First-principles data

Crystal, Case, Functional, Remark, log10 of the forward rate constant from the adsorbed state (s⁻¹) at 250 °C
α-cristobalite SiO2(101) with 4.9 Cl per nm², "reaction BuSH → SBu* + H* (by S-H scission, opening one of the surface's Si-O bonds; BuSH = butanethiol), 1.63 nm² cell, gas at 10 Pa", transition-state theory on HSE06-D3(BJ)//r2SCAN+rVV10, r2SCAN+rVV10 missed its lab check on sticking probabilities; a lower path may exist; with estimated vibrations, -8.5
a-Si₃N₄ surface bearing 4.3 NH₂ groups and 4.3 NH groups per nm², "reaction ethanedithiol → C2H5S2* + H* (by S-H scission, opening one of the surface's Si-N bonds; ethanedithiol = 1,2-ethanedithiol), 1.16 nm² cell, gas at 10 Pa", transition-state theory on HSE06-D3(BJ)//r2SCAN+rVV10, r2SCAN+rVV10 missed its lab check on sticking probabilities; a lower path may exist; its edge-sharing tetrahedra may be unusually reactive; one patch of a glass that a learned potential made; the slab has a lower form; with estimated vibrations, 5.3